Calculated properties

MoFe$_{14}$Ga in #65 was studied in r²SCAN, where its quadrupole coupling size (Ga) equals 8.13 MHz and its highest NQR line (Ga) equals 4.49 MHz.
Sr$_2$Pd$_4$ZnSi$_3$ in #115 was studied in r²SCAN, where its elastic constant (C11) equals 155 GPa, its elastic constant (C12) equals 60.0 GPa, its elastic constant (C13) equals 89.0 GPa, its elastic constant (C33) equals 133 GPa, its elastic constant (C44) equals 44.4 GPa and its elastic constant (C66) equals 19.0 GPa.